{"compound": "seleninyl difluoride", "space_group": "Pca21", "method": "diffusion Monte Carlo on cohesion (with LDA's fixed nodes, against r²SCAN+rVV10)", "change in cohesive energy on going from DFT to diffusion QMC [eV per atom]": -0.20}
{"compound": "RbNaS", "space_group": "P4/nmm", "method": "diffusion Monte Carlo on cohesion (with LDA's fixed nodes, against r²SCAN+rVV10)", "change in cohesive energy on going from DFT to diffusion QMC [eV per atom]": -0.06}
{"compound": "Ba3Al3N5", "space_group": "P-1", "method": "diffusion Monte Carlo on cohesion (with LDA's fixed nodes, against r²SCAN+rVV10)", "change in cohesive energy on going from DFT to diffusion QMC [eV per atom]": -0.19}
{"compound": "Mg5Se4S", "space_group": "Immm", "method": "diffusion Monte Carlo on cohesion (with LDA's fixed nodes, against r²SCAN)", "change in cohesive energy on going from DFT to diffusion QMC [eV per atom]": -0.04}
{"compound": "caesium metaborate", "space_group": "R-3c", "method": "diffusion Monte Carlo on cohesion (with LDA's fixed nodes, against r²SCAN)", "change in cohesive energy on going from DFT to diffusion QMC [eV per atom]": -0.04}
{"compound": "BaMg2Se3", "space_group": "Immm", "method": "diffusion Monte Carlo on cohesion (with LDA's fixed nodes, against r²SCAN+rVV10)", "change in cohesive energy on going from DFT to diffusion QMC [eV per atom]": -0.15}
{"compound": "Ba2MgTeO6", "space_group": "Fm-3m", "method": "diffusion Monte Carlo on cohesion (with LDA's fixed nodes, against r²SCAN)", "change in cohesive energy on going from DFT to diffusion QMC [eV per atom]": -0.25}
{"compound": "Sr3Y2O6", "space_group": "I4/mmm", "method": "diffusion Monte Carlo on cohesion (with LDA's fixed nodes, against r²SCAN)", "change in cohesive energy on going from DFT to diffusion QMC [eV per atom]": -0.07}
{"compound": "ScBr2Cl", "space_group": "C2/m", "method": "diffusion Monte Carlo on cohesion (with LDA's fixed nodes, against r²SCAN+rVV10)", "change in cohesive energy on going from DFT to diffusion QMC [eV per atom]": -0.06}
{"compound": "Sb3O4F", "space_group": "P21/c", "method": "diffusion Monte Carlo on cohesion (with LDA's fixed nodes, against r²SCAN)", "change in cohesive energy on going from DFT to diffusion QMC [eV per atom]": -0.06}
{"compound": "strontium selenite", "space_group": "P21/m", "method": "diffusion Monte Carlo on cohesion (with LDA's fixed nodes, against r²SCAN)", "change in cohesive energy on going from DFT to diffusion QMC [eV per atom]": -0.08}
{"compound": "Ba4OF6", "space_group": "P42/nmc", "method": "diffusion Monte Carlo on cohesion (with LDA's fixed nodes, against r²SCAN)", "change in cohesive energy on going from DFT to diffusion QMC [eV per atom]": -0.10}
{"compound": "aluminium nitride", "space_group": "F-43m", "method": "diffusion Monte Carlo on cohesion (with LDA's fixed nodes, against r²SCAN)", "change in cohesive energy on going from DFT to diffusion QMC [eV per atom]": -0.02}
{"compound": "Na3Ca3AlAs4", "space_group": "P63mc", "method": "diffusion Monte Carlo on cohesion (with LDA's fixed nodes, against r²SCAN)", "change in cohesive energy on going from DFT to diffusion QMC [eV per atom]": -0.07}
{"compound": "Ca5B4SeO14", "space_group": "P4/mnc", "method": "diffusion Monte Carlo on cohesion (with LDA's fixed nodes, against r²SCAN)", "change in cohesive energy on going from DFT to diffusion QMC [eV per atom]": -0.06}
{"compound": "Sr2MgTeO6", "space_group": "C2/m", "method": "diffusion Monte Carlo on cohesion (with LDA's fixed nodes, against r²SCAN+rVV10)", "change in cohesive energy on going from DFT to diffusion QMC [eV per atom]": -0.38}